Computed values

According to HSE06, triclinic Y₁₅Ag₁₆SbSe₃₂ (space group P1) has a V/N of 25.1 Å^3/atom.

According to r²SCAN+rVV10, Y2BiO2 (space group I4/mmm) has a V/N of 20.0 Å^3/atom.

At the r2SCAN level, monoclinic LiLa(CO₃)₂ (space group C2/c) shows a V/N of 11.3 Å^3/atom.

At the r²SCAN+rVV10 level, monoclinic Ta₅VC₆ (space group C2/m) shows a V/N of 10.8 Å^3/atom.